DFT results

Nb2VMo (P4/mmm, tetragonal) by PBEsol → D(E) averaged from about 0.2 eV below to about 0.2 eV above E_F 1.158 states/eV per atom, average Fermi velocity 4.711 10⁵ m/s, modulus of rigidity (Hill average) 44.34 GPa, Hill-averaged Young's modulus 124.2 GPa, stiffness matrix element C11 326.0 GPa, stiffness matrix element C12 143.7 GPa
Pt5Pd2Zn (I4/mmm, tetragonal), ε_biax = -1.2% in the (100) plane by r²SCAN → D(E) averaged from about 0.2 eV below to about 0.2 eV above E_F 0.924 states/eV per atom, E(ε) − E(0) 3.273 meV/atom, mean biaxial stress (tension positive) -2.880 GPa
Ti2VRuN4 (P-6m2, hexagonal) by LDA → D(E) averaged from about 0.2 eV below to about 0.2 eV above E_F 0.350 states/eV per atom
Pd5SnGa (P4/mmm) by PBEsol → D(E) averaged from about 0.2 eV below to about 0.2 eV above E_F 0.331 states/eV per atom
Cu7Sn3 (C2/m), +3% uniaxial strain along [001] by LDA → D(E) averaged from about 0.2 eV below to about 0.2 eV above E_F 0.308 states/eV per atom
MnTe (P63/mmc, hexagonal), +2% (0001) biaxial strain, out-of-plane dimension fixed by LDA → D(E) averaged from about 0.2 eV below to about 0.2 eV above E_F 0.483 states/eV per atom, average Fermi velocity 2.815 10⁵ m/s, maximum site-projected spin moment 3.625 μ_B, E(ε) − E(0) 6.324 meV/atom, mean biaxial stress (tension positive) 2.346 GPa [experiment: unstrained MnTe (NiAs type, P63/mmc): ordered moment 5 μB (for Mn)]
NbCo2Si (Fm-3m) by rSCAN → D(E) averaged from about 0.2 eV below to about 0.2 eV above E_F 0.353 states/eV per atom, average Fermi velocity 4.363 10⁵ m/s, DOS spin polarization near E_F 75.69 %, maximum site-projected spin moment 1.373 μ_B
α′-Ag3In (Pm-3m), +2.4% uniaxial strain along [110] by SCAN → D(E) averaged from about 0.2 eV below to about 0.2 eV above E_F 0.282 states/eV per atom, average Fermi velocity 12.65 10⁵ m/s